DFT results

Within r²SCAN+U shifted to the HSE06 gap, monoclinic bismuth manganese tungsten oxide (BiMnWO6) (Cc, No. 9) is found to have a principal index of refraction at λ = 589 nm with vibration direction 17° from c of 2.35, a refractive index for 589 nm light polarised parallel to the b-axis of 2.41 and a refractive index at 589 nm for light polarized at 18° to a of 2.48.